Computed values

According to transition-state theory with Eckart tunneling on PW6B95-D3(BJ)//ωB97X-D3(BJ), SiF4 + CH3SH → SiF3SCH3 + HF (gas-phase protonolysis) (remark: the same calculation in ωB97M-V missed its lab check on rates) has a log₁₀ of the rate coefficient in cm³ molecule⁻¹ s⁻¹ at 100 °C in the high-pressure limit of -34.5, a log₁₀ of the rate coefficient in cm³ molecule⁻¹ s⁻¹ at 200 °C in the high-pressure limit of -30.1, a log₁₀ of the rate coefficient in cm³ molecule⁻¹ s⁻¹ at 300 °C in the high-pressure limit of -27.2 and a log₁₀ of the rate coefficient in cm³ molecule⁻¹ s⁻¹ at 400 °C in the high-pressure limit of -25.2. At the r²SCAN on HSE06 geometries level, a pair made of Si on a lattice site and B on a lattice site in C (space group Fd-3m) (charge 0, spin 1/2, about C3v symmetry, nucleus: C with 3 C at 1.52 to 1.53 Å and 1 Si at 1.73 Å, 2.9 Å from the atom with the most spin, mean of 3 alike) (remark: in a test radical the isotropic part was over 25% off the all-electron value) shows a ¹³C isotropic hyperfine parameter a_iso of 6.79 MHz and a ¹³C anisotropic hyperfine parameter b (A∥ = a + 2b) of 3.46 MHz.